Computed values

formula; case; theory; remark; nuclear quadrupole coupling constant C_Q of ¹⁷O [MHz]
reduced-density amorphous InGaZnO4 (ρ = 5.24 g cm⁻³); "O atom (bonded to 3 In; 2.15 Å from the defect) at interstitial H (charge +1; as a hydroxyl; nearest metals Zn at 2.5 Å, Zn at 2.6 Å, Zn at 2.6 Å, In at 2.7 Å and In at 3.2 Å)"; HSE06 on r2SCAN geometries; "such values missed their lab check; a learned potential made the glass; includes a lasting rearrangement of the glass"; 4.02